Q: What does SevenNet-0 (machine-learned potential) give for InGaSn2O6 [R3, #146]?
A: The lowest optical phonon at the zone centre (negative if imaginary) is 78.26 cm⁻¹.

Q: What does LDA give for InGaSb2 [P3m1]?
A: The lowest optical phonon at the zone centre (negative if imaginary) is 32.36 cm⁻¹.

Task: estimate the PBE result for ScTaO4 [P-4m2].
Answer: lowest optical phonon at the zone centre (negative if imaginary) -123.7 cm⁻¹

Task: estimate the PET-MAD-S 1.6 (machine-learned potential) result for Ge5SnN8 [Pm, #6].
Answer: lowest optical phonon at the zone centre (negative if imaginary) 83.28 cm⁻¹

Q: What does PBE+D3(BJ) give for InGaSSe [P-6m2, #187] (uniaxial [1-100] strain of -3%, laterally clamped)?
A: The lowest optical phonon at the zone centre (negative if imaginary) is 17.47 cm⁻¹.

Task: estimate the PET-MAD-S 1.6+D3(BJ) (machine-learned potential) result for AlB5Sb6 [Amm2].
Answer: lowest optical phonon at the zone centre (negative if imaginary) -157.3 cm⁻¹

Q: What does PBE give for PtNi3Ge4 [Pm]?
A: The lowest optical phonon at the zone centre (negative if imaginary) is 84.97 cm⁻¹.

Task: estimate the MACE-MPA-0 (machine-learned potential) result for Ti3AlN4 [C2/m, #12].
Answer: lowest optical phonon at the zone centre (negative if imaginary) 156.5 cm⁻¹

Task: estimate the EDIP (force field) result for 4H-SiC ((0001) biaxial strain, ε = -2.4%).
Answer: lowest optical phonon at the zone centre (negative if imaginary) 206.7 cm⁻¹

Task: estimate the PET-OMAD-S (machine-learned potential) result for rock-salt ZrN [Fm-3m] (+1% biaxial strain in the (001) plane).
Answer: lowest optical phonon at the zone centre (negative if imaginary) 470.7 cm⁻¹

Task: estimate the GFN1-xTB (tight binding) result for TaSi3Ge4 [P-43m, #215].
Answer: lowest optical phonon at the zone centre (negative if imaginary) 42.77 cm⁻¹

Task: estimate the PBEsol result for ZrTaCN [P4/mmm, #123].
Answer: lowest optical phonon at the zone centre (negative if imaginary) 176.6 cm⁻¹

Task: estimate the PET-OMat-S (machine-learned potential) result for HfZrSi2 [Pmm2, #25].
Answer: lowest optical phonon at the zone centre (negative if imaginary) -70.13 cm⁻¹

Task: estimate the PBE result for a nanosheet of WMoS2Se2 (uniaxial strain of +3.2% parallel to the shortest primitive vector).
Answer: lowest optical phonon at the zone centre (negative if imaginary) 112.9 cm⁻¹

Q: What does PET-MAD-S 1.6 (machine-learned potential) give for InGaAlAs3 [P3m1, #156]?
A: The lowest optical phonon at the zone centre (negative if imaginary) is 47.32 cm⁻¹.

Q: What does optB88-vdW give for Se [P3121] (+2% uniaxial strain along [0001])?
A: The lowest optical phonon at the zone centre (negative if imaginary) is 115.3 cm⁻¹.